HSE06@PBE predicts that a two-dimensional (2D) nanosheet of Zr4S5Se3 (biaxially strained in plane by +1.6%) has an E_vac − E_CBM of 4.73 eV.

PBEsol gives ZrHfC2 (R-3m, No. 166) ((0001) plane strained biaxially by -1%) a volume of 12.3 Å3/atom.

PBE gives ZnMnS2 (Cm, No. 8) ((001) plane strained biaxially by -0.5%) a highest phonon frequency at q = 0 for the cell used in the calculation of 318.7 cm^-1, a maximum local spin moment of 3.881 Bohr magnetons, a strain energy of 0.341 meV per atom and a mean in-plane normal stress in the tension-positive convention of -0.535 GPa.

Measurements on RbI (NaCl structure, Fm-3m) at ambient pressure find a melting point of 913 K. r²SCAN gives rocksalt rubidium iodide (Fm-3m, No. 225) (pressure: 1.5 GPa) a melting temperature Tm of 1057 K.